Simulation summary

Zr15WO32 (P1) was studied in r2SCAN, where its mass density equals 6.35 g/cc, its energy above the convex hull of competing phases equals 37 meV atom⁻¹ and its crystal binding energy relative to isolated atoms equals 7.44 eV atom⁻¹.